First-principles data

BeHgZnTe₃(0 1 0) (space group Imm2), 6.4 Å film by r2SCAN → ionization potential (IP) 5.14 eV
HfSeHBr (space group R3m), sheet, 3 layers by r2SCAN+D3(BJ) (remark: doubtful) → ionization potential (IP) 6.40 eV
silver thioarsenate(1 0 0) (space group Pmn2₁), 11.6 Å film by BLYP+D3 → ionization potential (IP) 5.27 eV
ordered W₀.₇₅Mo₀.₂₅S₂ (space group Pm), sheet, 1 layer by r2SCAN+D3(BJ) → ionization potential (IP) 5.96 eV
Sr₂NiO₃Cl, (100) film, about 8 Å thick, with V for the outermost Ni by PBEsol → ionization potential (IP) 3.38 eV
FrInO2 (space group I-42d), (110) surface, 15.7 Å film by HSE06 → ionization potential (IP) 5.25 eV
MgSnO3 (space group R3c), (11-20) surface, 7.9 Å film by PBEsol → ionization potential (IP) 6.81 eV
HgPb₂Br₄(0 0 1) (space group C2/m), 7.2 Å film by r2SCAN+rVV10 → ionization potential (IP) 6.50 eV